Calculated properties

Formula, Symmetry, Functional, Remark, Enthalpy of formation [eV atom⁻¹]
tetragonal Zr8C4O, P-4m2, LDA, doubtful: it includes the strain energy of another functional's geometry, -1.0
tetragonal Ni2CoAl4, P4/mmm, MACE-MPA-0 (machine-learned potential), -, -0.6
HfPdNi2Si4, Pm, PET-OMat-S (machine-learned potential), -, -0.4
Sr2HfPtO6, Fm-3m, MACE-MPA-0 (machine-learned potential), -, -2.6
Cs2KZrOF5, I4mm, SevenNet-l3i5+D3(BJ) (machine-learned potential), -, -3.2
tetragonal In4O3, I4/mmm, r²SCAN, -, -0.8
BaMn2O8, P-3m1, r2SCAN+D3(BJ), -, -1.7
tetragonal MnSnGe, I4mm, PBEsol, -, 0.1
tetragonal ScRuIn5, P4/mmm, PET-OMat-S (machine-learned potential), -, -0.2
tetragonal SnGe4SiN8, I-4, PET-OMat-S (machine-learned potential), -, -0.1
Mn3FePt2, P4/mmm, OFR2, doubtful: it includes the strain energy of another functional's geometry, -0.2
HfSn3S7Te, P3m1, SOGGA, doubtful: it includes the strain energy of another functional's geometry, -0.7
monoclinic CrHfCN, P21/c, PBEsol, doubtful: it relaxed to a cell whose proportions differ from the given one's by over 8%, -0.8
rhombohedral Cd3HgS2Se2, R-3m, PBEsol, -, -0.4
Cd4SeSTe2, I-4, r²SCAN, -, -0.7
tetragonal Li8Ga, I4/mmm, PBEsol, -, -0.1
tetragonal WTa5Al2, P-4m2, RPA@r2SCAN, -, -0.1
monoclinic K2Cu3Br5, C2/m, r²SCAN, -, -1.1
LiAgSi2, P-6m2, PBEsol, -, 0.7
trigonal NaCaLaBr6, P3, vdW-DF2, doubtful: it includes the strain energy of another functional's geometry, -2.2
cubic Zr3ScS4, Pm-3m, AM05, doubtful: it includes the strain energy of another functional's geometry, -1.5
CrMoSi3C5, R3m, PBEsol, -, 0.2
rhombohedral CoPdSn6, R-3, optPBE-vdW, -, 0.0
monoclinic La2Au2Cu, C2/m, r²SCAN, -, -0.7
trigonal AgScPt2Ga2, P-3m1, SCAN, doubtful: it includes the strain energy of another functional's geometry, -0.9
rhombohedral MgIn2SiSe6, R-3, vdW-DF3-opt1, doubtful: it includes the strain energy of another functional's geometry, -0.5
monoclinic TiCu5Au4, C2/m, PBEsol, -, -0.1
Hf2C, P-3m1, RPA@r2SCAN, -, -0.7
monoclinic WCo2, C2/m, optB88-vdW, doubtful: it includes the strain energy of another functional's geometry, 0.0
triclinic Ca2CrN3, P-1, GAM, -, -0.5
Zr2WVS8, Pmm2, rev-vdW-DF2, -, -1.2
trigonal Ga2B2N3P, P3m1, r2SCAN+rVV10, -, -0.5